DFT results

According to LDA, Lu$_3$Ni$_2$PdPb$_3$ (P$\bar{6}$2m) (remark: doubtful: it includes the strain energy of another functional's geometry) has a formation energy per atom of -0.49 eV atom⁻¹.